First-principles data

CaPdZn2 in Cmcm
functional: r2SCAN
states at the Fermi level: 0.47 per eV per atom

InSeS in P21/c
functional: r2SCAN+rVV10
distance to the next valence band: 0.00 eV

BaHf₂CuP₄ in Cmcm, No. 63
functional: r2SCAN
permittivity at 633 nm (ε1): 9.0
permittivity at 633 nm (ε2): 16

La₂SnBr₈ in C2/m, No. 12
functional: r2SCAN+rVV10
field gradient Vzz (La): -6.26 ×10²¹ V/m²
field gradient's asymmetry (La): 0.46
quadrupole coupling size (La): 31.2 MHz
highest NQR line (La): 6.54 MHz
field gradient Vzz (Sn): 6.13 ×10²¹ V/m²
field gradient's asymmetry (Sn): 0.17